First-principles data

HSE06 gives C on Al's site next to C on O's site in α-Al2O3 (space group R-3c) (charge 0, spin 1/2, about C1 symmetry, nucleus: Al with 5 O at 1.84 to 2.00 Å and 1 C at 2.06 Å, 2.06 Å from the atom with the most spin) (remark: the isotropic part lacks core polarization) a ²⁷Al principal hyperfine constant A_ii (smallest in magnitude) of 49.1 MHz, an intermediate-magnitude principal value of the ²⁷Al hyperfine tensor of 49.3 MHz and a largest-magnitude principal value of the ²⁷Al hyperfine tensor of 75.6 MHz. HSE06 predicts that Hf_Al–V_N in AlN (charge +1, spin 1/2, about Cs symmetry, nucleus: Al with 4 N at 1.87 to 1.90 Å, 3.28 Å from the atom with the most spin, mean of 2 alike) (remark: the isotropic part lacks core polarization) has a ²⁷Al principal hyperfine constant A_ii (smallest in magnitude) of 9.56 MHz, an intermediate-magnitude principal value of the ²⁷Al hyperfine tensor of 9.62 MHz and a largest-magnitude principal value of the ²⁷Al hyperfine tensor of 12.3 MHz. HSE06 gives Al_Sn–Zn_Sn in cassiterite (SnO₂) (charge -2, spin 1/2, about Cs symmetry, nucleus: Al with 6 O at 1.88 to 2.01 Å, part of the defect, 2.01 Å from the atom with the most spin) (remark: the isotropic part lacks core polarization) a ²⁷Al principal hyperfine constant A_ii (smallest in magnitude) of -14.9 MHz, an intermediate-magnitude principal value of the ²⁷Al hyperfine tensor of -17.9 MHz and a largest-magnitude principal value of the ²⁷Al hyperfine tensor of -18.2 MHz.